Calculated properties

formula	symmetry	method	result
triclinic Cs4In2S5	P-1, no. 2	HSE	theoretical electronic band gap 3.3 eV
Ca2GdBiO6	R3	r²SCAN shifted to the HSE06 gap	static refractive index n(0) 2.00; optical dielectric constant 4.00; index of refraction n for 589 nm light 2.06; long-wavelength Δn 0.035; birefringence Δn at 589 nm 0.037; Abbe number Vd 20
monoclinic Sr3CaRh	C2/m, no. 12	r²SCAN	volume per atom 40 A^3/atom
FeRuAl2	P4/mmm	r²SCAN	heat of formation -0.5 eV per atom
tetragonal Zr2Ru	I4/mmm, no. 139	r²SCAN	4d orbital population per Zr atom (occupied states) 3.0; normalized first moment of the occupied Zr 4d projected density of states about EF -1.81 eV; 4d orbital population per Ru atom (occupied states) 7.4; normalized first moment of the occupied Ru 4d projected density of states about EF -2.54 eV
trigonal NaZnAlF6	P-31c, no. 163	r²SCAN shifted to the HSE06 gap	static refractive index n(0) 1.38; optical dielectric constant 1.90; index of refraction n for 589 nm light 1.38; long-wavelength Δn 0.019; birefringence Δn at 589 nm 0.020; Abbe number Vd 120
rhombohedral LaAu8Bi3	R3m, no. 160	r²SCAN	D(EF) 0.23 per eV per atom
tetragonal La2ZnAs4	I-4m2, no. 119	r²SCAN	La 5d partial density of states at the Fermi level per eV per La atom 0.16; La 4f partial density of states at the Fermi level per eV per La atom 0.066; Zn 3d partial density of states at the Fermi level per eV per Zn atom 0.022; As 4s partial density of states at the Fermi level per eV per As atom 0.016; As 4p partial density of states at the Fermi level per eV per As atom 0.39